r²SCAN predicts that LaYTaNbO₈ (P2, monoclinic) has an average distance from the Y site to its 8 nearest neighbors of 2.404 Å.